Formula & Space group & Case & Theory & Largest Hf–ligand distance in the first coordination shell [Å] & Strain component in the direction normal to (001) [%] \\
\hline
Hf2Te & C2/m & +1% biaxial strain in the (001) plane & r²SCAN & 3.789 & -0.720 \\